{"compound": "Ti2CuAlPt", "space_group": "Amm2, no. 38", "method": "DFT-PBEsol", "remark": "doubtful: the cell and its end members may not have kept one structure", "enthalpy of mixing ΔH_mix from the I4mm end members Ti2CuAl2 and Ti2CuPt2 [meV per atom]": -44.68}